DFT results

[DFT-r2SCAN] lutetium ruthenium germanide (LuRuGe) (Pnma): average interband ε₂ between 800 and 2500 nm = 26
[r2SCAN+rVV10] cesium magnesium cadmium chloride (Cs3MgCd2Cl9) (P-3m1): Cs 5p PDOS per atom integrated over occupied states = 6.0, occupied Cs 5p band center relative to the valence band maximum = -5.65 eV, Cd 4d PDOS per atom integrated over occupied states = 10, occupied Cd 4d band center relative to the valence band maximum = -6.57 eV, Cl 3p PDOS per atom integrated over occupied states = 5.7, occupied Cl 3p band center relative to the valence band maximum = -1.10 eV
[r2SCAN+U] copper nickel iridium oxide (CuNi2IrO6) (R3): Cu-site μ_spin magnitude (incl. SOC) = 0.81 Bohr magnetons, Ni-site μ_spin magnitude (incl. SOC) = 1.54 Bohr magnetons, Ir-site μ_spin magnitude (incl. SOC) = 0.78 Bohr magnetons, O-site μ_spin magnitude (incl. SOC) = 0.17 Bohr magnetons, net spin magnetic moment including spin–orbit interaction = 0.21 μB per formula unit
[DFT-HSE06] SrTiAsO (P6_3mc): maximum absolute site-projected moment within Ti spheres = 0.57 Bohr magnetons